{"formula": "cobalt lead hydride (CoPbH3)", "sg": "Cmcm, orthorhombic", "xc": "r2SCAN+rVV10", "remark": "doubtful", "net magnetic moment μ [Bohr magnetons per atom]": 0.16}
{"formula": "lanthanum cobalt oxide (LaCoO3)", "sg": "Imma, orthorhombic", "xc": "PBEsol", "net magnetic moment μ [Bohr magnetons per atom]": 0.28, "experimental value": "LaCoO3 (phase not stated): saturation moment per atom = 0.14 μB (epitaxial film under tensile strain)"}
{"formula": "niobium manganese silicide (NbMnSi)", "sg": "P-62m, hexagonal", "case": "under biaxial strain of -1.5% in the (0001) plane", "xc": "PBEsol", "net magnetic moment μ [Bohr magnetons per atom]": 0.24}
{"formula": "Cu2CoSnSe4", "sg": "C2", "case": "+3% biaxial strain in the (001) plane", "xc": "PBE", "net magnetic moment μ [Bohr magnetons per atom]": 0.00}
{"formula": "tin vanadium sulfide (SnVS4)", "case": "two-dimensional crystal", "xc": "PBEsol", "net magnetic moment μ [Bohr magnetons per atom]": 0.12}
{"formula": "Ru-Co-Sn-Al compound RuCoSnAl", "sg": "P4mm, tetragonal", "case": "under biaxial strain of -2% in the (001) plane", "xc": "PBE", "net magnetic moment μ [Bohr magnetons per atom]": 0.10}
{"formula": "CsCl-type CuZr", "xc": "revPBE", "remark": "doubtful", "net magnetic moment μ [Bohr magnetons per atom]": 0.21}
{"formula": "lanthanum iron silicide (LaFe9Si4)", "sg": "I4/mcm, tetragonal", "xc": "PBE", "net magnetic moment μ [Bohr magnetons per atom]": 0.79}